Computed values

crystal  space group  method  remark  result
ordered In0.5Ga0.25Al0.25Te  C2  HSE06 + spin-orbit coupling  -  undoped Seebeck coefficient with scattering by density of states (600 K) -201 μV/K; undoped Seebeck coefficient with scattering by density of states (900 K) -138 μV/K
Ba3Hf2S7  I4/mmm  HSE06 + spin-orbit coupling  -  undoped Seebeck coefficient with scattering by density of states (900 K) -854 μV/K
TiGeTe4  Cmc21  r2SCAN + spin-orbit coupling  The undoped crystal's own electrons and holes change the coefficient by 10 μV/K or more up to 10¹⁸ per cm³ at 300 K, up to 10¹⁹ at 600 K and up to 10²⁰ at 900 K, and the second set's often at heavier doping and lower temperature too. Those values hang on the gap, and on giving electrons and holes the same relaxation time. r2SCAN usually makes a gap too narrow. HSE06 gives these bands a gap of 0.61 eV  undoped Seebeck coefficient with scattering by density of states (300 K) 290 μV/K; undoped Seebeck coefficient with scattering by density of states (600 K) 146 μV/K; undoped Seebeck coefficient with scattering by density of states (900 K) 103 μV/K
thulium bismuthide  Fm-3m  r2SCAN + spin-orbit coupling  The undoped crystal's own electrons and holes change the coefficient by 10 μV/K or more up to 10²¹ per cm³ at 300 K, up to 10²¹ at 600 K and up to 10²¹ at 900 K, and the second set's often at heavier doping and lower temperature too. Those values, of which some even have their sign reversed, hang on the overlap, and on giving electrons and holes the same relaxation time. r2SCAN can close a real gap. In the DFT code and without spin-orbit coupling, HSE06 gives these bands no gap  undoped Seebeck coefficient with scattering by density of states (300 K) 1 μV/K; undoped Seebeck coefficient with scattering by density of states (600 K) 1 μV/K; undoped Seebeck coefficient with scattering by density of states (900 K) 2 μV/K
CuAuS4  P2/c  HSE06 + spin-orbit coupling  -  undoped Seebeck coefficient with scattering by density of states (600 K) 115 μV/K; undoped Seebeck coefficient with scattering by density of states (900 K) 160 μV/K
YMgTl  P-62m  HSE06 + spin-orbit coupling  -  undoped Seebeck coefficient with scattering by density of states (300 K) -5 μV/K; undoped Seebeck coefficient with scattering by density of states (600 K) 0 μV/K; undoped Seebeck coefficient with scattering by density of states (900 K) 8 μV/K
AlSiP3  Pnma  HSE06 + spin-orbit coupling  -  undoped Seebeck coefficient with scattering by density of states (600 K) -497 μV/K; undoped Seebeck coefficient with scattering by density of states (900 K) -315 μV/K
Ba2Ca2Sb2O  I4/mmm  r2SCAN + spin-orbit coupling  The undoped crystal's own electrons and holes change the coefficient by 10 μV/K or more up to 10¹⁸ per cm³ at 600 K and up to 10¹⁹ at 900 K, and the second set's often at heavier doping and lower temperature too. Those values hang on the gap, and on giving electrons and holes the same relaxation time. r2SCAN usually makes a gap too narrow. HSE06 gives these bands a gap of 0.72 eV  undoped Seebeck coefficient with scattering by density of states (300 K) -261 μV/K; undoped Seebeck coefficient with scattering by density of states (600 K) -171 μV/K; undoped Seebeck coefficient with scattering by density of states (900 K) -136 μV/K
PrAgSn  P63mc  HSE06  -  undoped Seebeck coefficient with scattering by density of states (300 K) 34 μV/K; undoped Seebeck coefficient with scattering by density of states (600 K) 69 μV/K; undoped Seebeck coefficient with scattering by density of states (900 K) 63 μV/K
ordered ZnSn0.5Si0.5As2  I-4  r2SCAN + spin-orbit coupling  The undoped crystal's own electrons and holes change the coefficient by 10 μV/K or more up to 10¹⁸ per cm³ at 900 K, and the second set's often at heavier doping and lower temperature too. Those values hang on the gap, and on giving electrons and holes the same relaxation time. r2SCAN usually makes a gap too narrow. HSE06 gives these bands a gap of 1.31 eV  undoped Seebeck coefficient with scattering by density of states (600 K) -724 μV/K; undoped Seebeck coefficient with scattering by density of states (900 K) -477 μV/K
rock-salt PbTe  Fm-3m  HSE06 + spin-orbit coupling  -  undoped Seebeck coefficient with scattering by density of states (300 K) -132 μV/K; undoped Seebeck coefficient with scattering by density of states (600 K) -134 μV/K; undoped Seebeck coefficient with scattering by density of states (900 K) -114 μV/K
silver selenide  Pnma  r2SCAN + spin-orbit coupling  The undoped crystal's own electrons and holes change the coefficient by 10 μV/K or more up to 10¹⁹ per cm³ at 300 K, up to 10²⁰ at 600 K and up to 10²⁰ at 900 K, and the second set's often at heavier doping and lower temperature too. Those values hang on the gap, and on giving electrons and holes the same relaxation time. r2SCAN usually makes a gap too narrow. HSE06 gives these bands a gap of 0.28 eV  undoped Seebeck coefficient with scattering by density of states (300 K) -177 μV/K; undoped Seebeck coefficient with scattering by density of states (600 K) -139 μV/K; undoped Seebeck coefficient with scattering by density of states (900 K) -121 μV/K
BaMg2Bi2  P-3m1  r2SCAN + spin-orbit coupling  The undoped crystal's own electrons and holes change the coefficient by 10 μV/K or more up to 10¹⁸ per cm³ at 600 K and up to 10¹⁹ at 900 K, and the second set's often at heavier doping and lower temperature too. Those values hang on the gap, and on giving electrons and holes the same relaxation time. r2SCAN usually makes a gap too narrow. HSE06 gives these bands a gap of 0.50 eV  undoped Seebeck coefficient with scattering by density of states (300 K) 730 μV/K; undoped Seebeck coefficient with scattering by density of states (600 K) 350 μV/K; undoped Seebeck coefficient with scattering by density of states (900 K) 233 μV/K
Mo3Se4S2  P3m1  HSE06 + spin-orbit coupling  -  undoped Seebeck coefficient with scattering by density of states (600 K) -569 μV/K; undoped Seebeck coefficient with scattering by density of states (900 K) -409 μV/K
Zr2Pt2InSb  I-42d  r2SCAN + spin-orbit coupling  The undoped crystal's own electrons and holes change the coefficient by 10 μV/K or more up to 10¹⁹ per cm³ at 900 K, and the second set's often at heavier doping and lower temperature too. Those values hang on the gap, and on giving electrons and holes the same relaxation time. HSE06 gives these bands a gap of 1.16 eV  undoped Seebeck coefficient with scattering by density of states (600 K) 105 μV/K; undoped Seebeck coefficient with scattering by density of states (900 K) -22 μV/K
silver iodide  F-43m  r2SCAN + spin-orbit coupling  -  undoped Seebeck coefficient with scattering by density of states (900 K) -889 μV/K